Within r²SCAN+U+rVV10, O3-nickel dioxide is found to have a valence-band hole effective mass within the ab plane of 2.8 m_e and a mh* (∥ c) of 5.5 m_e. Within r²SCAN+rVV10, USe2I2 (P-1, No. 2) is found to have a hole effective mass mh* at 13° to the [1−1−1] axis of 24 m_e and a hole effective mass mh* at 16° to the [1−11] axis of 27 m_e. Within r2SCAN, ErAcO3 (Pnma, No. 62) is found to have a mh* (∥ c) of 2.2 m_e, an effective mass of holes in the a direction of 3.9 m_e and a hole effective mass along b of 4.8 m_e. Within r2SCAN, YbPdF6 (R-3, No. 148) is found to have a valence-band hole effective mass within the ab plane of 3.6 m_e and a mh* (∥ c) of 2.8 m_e. LiZnAsO4·H2O (Pna21, No. 33) was studied in r2SCAN, where its hole effective mass along b equals 4.9 m_e, its mh* (∥ c) equals 15 m_e and its effective mass of holes in the a direction equals 17 m_e. Within r2SCAN, BaMgHgF6 (Imma, No. 74) is found to have a hole effective mass along b of 2.2 m_e and an effective mass of holes in the a direction of 2.4 m_e. NbVIr2Sn2 (Pm) was studied in r2SCAN, where its mh* (6° from a) equals 0.84 m_e, its m* of holes at 6° from the normal to (001) equals 0.92 m_e and its hole effective mass along b equals 0.97 m_e. CsCuCo2Cl8 (R-3) was studied in r²SCAN+U+rVV10, where its valence-band hole effective mass within the ab plane equals 3.2 m_e and its mh* (∥ c) equals 6.3 m_e.